| Formula | Symmetry | Case | Method | Remark | Result | measured |
|---|---|---|---|---|---|---|
| half-Heusler TiNiSn | F-43m | Nb substituting for Ti, 1 in 8 | DFT (PBEsol) | - | lattice parameter a 5.876 Å; average nearest-neighbor distance at the 4-coordinate dopant site 2.534 Å; ΔV_atom/V_atom 0.395 % | - |
| TaWS4 | C2/m | - | PBE+D3(BJ) | - | cell volume per atom 18.1 Å³ per atom | - |
| MoS₃SeW | Cm, monoclinic | two-dimensional crystal, 2L | r2SCAN+D3(BJ) | - | hole effective mass m_h* harmonically averaged over directions 1.132 m₀ | - |
| In₂PSb | R3m, rhombohedral | - | DFT (PBE) | - | DOS near E_F (about ±0.4 eV) 0.080 states/eV per atom | - |
| Al3AsSb2 | Imm2 | (010) surface, 6.4 Å film | PBE+D3 | - | electron affinity (EA) 4.89 eV | - |
| AlB₂N₃ (112̄0) | P3m1, trigonal | film thickness 6.9 Å | DFT (PBEsol) | - | electron affinity (EA) 3.26 eV | - |
| GeC7 | P-43m | - | DFT (PBE) | - | formation energy 0.72 eV atom⁻¹ | - |
| fcc Ni (111) | - | film thickness 6.0 Å | DFT (PBE) | doubtful | net spin moment 0.70 μB per atom | - |
| theta-CuGa₂ | - | neutral V_Ga defect, 24-site supercell | DFT (r2SCAN) | - | mean outward relaxation of the nearest neighbours around the defect -0.048 Å; maximum displacement of a host atom from its unrelaxed position 0.121 Å | - |
| AsFeNa | P4/nmm, tetragonal | - | DFT (PBE) | - | DOS near E_F (about ±0.4 eV) 0.599 states/eV per atom | - |
| HfN₃Zr₂ (101̄0) | P3̄m1, trigonal | film thickness 11.1 Å | r2SCAN+rVV10 | - | DOS near E_F (about ±0.2 eV) 0.356 states/eV per atom | - |
| ε-FeSi | - | - | DFT (PBEsol) | - | formation energy -0.61 eV atom⁻¹ | formation enthalpy -76.9 kJ/mol (298 K) |